Calculated properties

## rhombohedral MgTiNi2Bi2 (R3m, no. 160)
DFT (PBEsol) results
lattice parameter a: 4.293 angstrom
c: 21.14 angstrom
density ρ: 8.970 g/cm³
average nearest-neighbor distance: 2.572 angstrom
shortest Mg nearest-neighbour distance: 2.668 angstrom
maximum first-shell bond length around magnesium: 3.043 angstrom

## tetragonal Hf2TiSiO8 (I-4m2, no. 119)
mBJ results
hole eff. mass (directional harmonic avg.): 6.668 m₀

## GeBi2STe3, two-dimensional crystal
HSE06@PBE results
computed minimum direct band gap: 0.879 eV

## rhombohedral Ca2HgGa2O6 (R-3m, no. 166)
MACE-MPA-0 (machine-learned potential) results
heat of formation: -1.8 eV atom⁻¹

## CuAu-ordered GaP0.5As0.5, on the lattice of Al2PAs
DFT-LDA results
isotropic shear modulus μ (Hill approximation): 50.44 GPa
polycrystalline Young's modulus (Hill): 124.4 GPa
stiffness matrix element C11: 154.0 GPa
stiffness matrix element C12: 25.58 GPa
stiffness matrix element C13: 53.93 GPa

## tetragonal strontium stannate (P4/mbm, no. 127), -0.75% biaxial strain in the (001) plane
DFT (PBE) results
electron band mass: 0.27 m₀

## γ-Si3N4 (Fd-3m)
HSEsol results
computed bandgap: 4.7 eV
expt.: band gap 5.05 eV (γ, spinel)

## tetragonal RbYCr2O6 (P4/mmm, no. 123), -2.4% uniaxial strain along [100]
RPBE results
electronic DOS g(E_F): 0.399 states/eV per atom
spin polarization near the Fermi level: 100 %
max. atomic spin moment m_s: 1.902 Bohr magnetons